Simulation summary

[PBEsol] MnPt4Zn3 (Pmmm): V/N = 14.1 Å3/atom